Bi_5 on a bare (110)-oriented rutile TiO2 substrate, lowest flat-lying form by r2SCAN+rVV10 (remark: depends on the slab's thickness) => shortest Bi-Bi distance within the cluster 2.85 Å, shortest distance to a surface O atom 2.17 Å, net Bader charge on the cluster 1.09 e, net Hirshfeld spin moment on the cluster 0.0 μB, adhesion energy against the free cluster frozen in this shape (positive if bound) 2.40 eV
Bi6 cluster on Ir(111), lowest heaped or upright form by r2SCAN+rVV10 => shortest Bi-Bi distance within the cluster 2.74 Å, shortest distance to a surface Ir atom 2.64 Å, net Bader charge on the cluster 1.84 e, net Hirshfeld spin moment on the cluster 0.0 μB, adhesion energy against the free cluster frozen in this shape (positive if bound) 10.57 eV